DFT results

vanadium(IV) telluride (P6̄m2)
functional: HSE
calculated band gap: 0.5 eV

Sr₄Te₃ (R3̄m), -2.4% uniaxial deformation along [11̄00]
functional: GAM
calculated band gap: 0.0 eV

ordered PbS₀.₂Te₀.₈ (Imm2)
functional: GGA-PBEsol
calculated band gap: 0.5 eV

elemental silicon-II
functional: PBEsol+D3
calculated band gap: 0.0 eV
measured: Si (Fd-3m): band gap = 1.1 eV (bulk)

Pd₇Ge (Fm3̄m)
functional: HSE
calculated band gap: 0.0 eV

ZnHfO₃ (R3̄), at 6 GPa
functional: GGA-PBEsol
calculated band gap: 4.1 eV

Bi₄In₄Se₈TeS₃ (Pm)
functional: HSE06+D3(BJ)
calculated band gap: 0.9 eV

antiperovskite Ba3SnO (Pm-3m), at 4 GPa
functional: PBEsol+D3(BJ)
calculated band gap: 0.0 eV

Ca₂NiAu₃Ga₄ (P4̄m2), (100) in-plane biaxial strain of +1.2%
functional: HSE
calculated band gap: 0.0 eV

Al (Im-3m), at 2.5 GPa
functional: HSEsol
calculated band gap: 0.0 eV
measured: Al (Fm-3m) at ambient pressure: band gap = 0 eV (a metal, no gap)

Ba9Te2SeC9 (P-62m)
functional: rSCAN
calculated band gap: 0.9 eV

LaRuSbO6 (P312)
functional: PBE0
calculated band gap: 0.7 eV